DFT results

HSE predicts that Al-site Cd (Cd_Al) in sapphire (Al2O3) (charge 0, spin 1/2, about C1 symmetry, nucleus: O with 3 Al at 1.87 to 2.01 Å and 1 Cd at 2.18 Å, with the most spin) has a principal ¹⁷O hyperfine value (smallest in size) of 9.50 MHz, a principal ¹⁷O hyperfine value (middle in size) of 9.67 MHz, a principal ¹⁷O hyperfine value (largest in size) of -141 MHz and a core-polarization part of the isotropic ¹⁷O hyperfine coupling of 42.5 MHz.

HSE gives the W–vacancy complex (W_Hf–V_Hf) in m-HfO2 (charge -3, spin 1/2, about C1 symmetry, nucleus: O with 1 W at 1.96 Å and 2 Hf at 2.09 to 2.15 Å, 1.96 Å from the atom with the most spin) a principal ¹⁷O hyperfine value (smallest in size) of 5.29 MHz, a principal ¹⁷O hyperfine value (middle in size) of 6.38 MHz, a principal ¹⁷O hyperfine value (largest in size) of -11.3 MHz and a core-polarization part of the isotropic ¹⁷O hyperfine coupling of 2.65 MHz.

HSE predicts that the Sr–Ta complex (Sr_Zr–Ta_Zr) in monoclinic ZrO2 in P21/c (charge -2, spin 1/2, about C1 symmetry, nucleus: O with 1 Ta at 2.04 Å and 2 Zr at 2.09 to 2.15 Å, 2.04 Å from the atom with the most spin) has a principal ¹⁷O hyperfine value (smallest in size) of -1.90 MHz, a principal ¹⁷O hyperfine value (middle in size) of 5.93 MHz, a principal ¹⁷O hyperfine value (largest in size) of 7.78 MHz and a core-polarization part of the isotropic ¹⁷O hyperfine coupling of 0.46 MHz.

HSE predicts that the Sn–Zr complex (Sn_Si–Zr_Si) in quartz (SiO2) in P3221 (charge +1, spin 1/2, about C1 symmetry, nucleus: O with 1 Si at 1.61 Å and 1 Zr at 1.89 Å, 2.55 Å from the atom with the most spin) has a principal ¹⁷O hyperfine value (smallest in size) of -0.11 MHz, a principal ¹⁷O hyperfine value (middle in size) of 0.26 MHz, a principal ¹⁷O hyperfine value (largest in size) of -18.1 MHz and a core-polarization part of the isotropic ¹⁷O hyperfine coupling of 4.76 MHz.